Calculated properties

Task: estimate the the RPA on the spins' coupling (on r²SCAN+U's orbitals) result for Re$_2$BiKO$_6$ (space group Pmn2$_1$).
Answer: RPA energy difference ΔE = E(AFM) − E(FM) -459 meV per magnetic atom

Task: estimate the the RPA on the spins' coupling (on r²SCAN+U's orbitals) result for SrCa3Cr4O8 (space group P4/mmm).
Answer: RPA energy difference ΔE = E(AFM) − E(FM) -335 meV per magnetic atom

Task: estimate the the RPA on the spins' coupling (on r²SCAN+U's orbitals) result for V$_2$LiOF$_7$ (space group C2/m).
Answer: RPA energy difference ΔE = E(AFM) − E(FM) -59 meV per magnetic atom

Q: What does the RPA on the spins' coupling (on r²SCAN+U's orbitals) give for lanthanum copper oxide (space group Cmce)?
A: The RPA energy difference ΔE = E(AFM) − E(FM) is -196 meV per magnetic atom and the exchange coupling J through a single anion (RPA) is -49.1 meV.

Task: estimate the the RPA on the spins' coupling (on r²SCAN+U's orbitals) result for Cs$_2$Na$_2$Tc$_2$O$_{11}$P$_2$ (space group R32).
Answer: RPA energy difference ΔE = E(AFM) − E(FM) -441 meV per magnetic atom and exchange coupling J through a single anion (RPA) -147.2 meV

Task: estimate the the RPA on the spins' coupling (on r²SCAN+U's orbitals) result for hohmannite (Fe2O(SO4)2·8H2O) (space group P-1).
Answer: RPA energy difference ΔE = E(AFM) − E(FM) -117 meV per magnetic atom and exchange coupling J through a single anion (RPA) -58.7 meV

Q: What does the RPA on the spins' coupling (on r²SCAN+U's orbitals) give for cobalt(III) fluoride (space group C2/c)?
A: The RPA energy difference ΔE = E(AFM) − E(FM) is -103 meV per magnetic atom and the exchange coupling J through a single anion (RPA) is -17.1 meV.

Task: estimate the the RPA on the spins' coupling (on r²SCAN+U's orbitals) result for Fe$_9$F$_{31}$ (space group R3).
Answer: RPA energy difference ΔE = E(AFM) − E(FM) -100 meV per magnetic atom

Q: What does the RPA on the spins' coupling (on r²SCAN+U's orbitals) give for Be$_2$Cu$_3$O$_5$ (space group P4$_2$/mmc)?
A: The RPA energy difference ΔE = E(AFM) − E(FM) is -11 meV per magnetic atom.

Q: What does the RPA on the spins' coupling (on r²SCAN+U's orbitals) give for perovskite YFO?
A: The RPA energy difference ΔE = E(AFM) − E(FM) is -180 meV per magnetic atom and the exchange coupling J through a single anion (RPA) is -30.1 meV.

Task: estimate the the RPA on the spins' coupling (on r²SCAN+U's orbitals) result for Fe$_3$MnBaO$_7$ (space group C2).
Answer: RPA energy difference ΔE = E(AFM) − E(FM) -251 meV per magnetic atom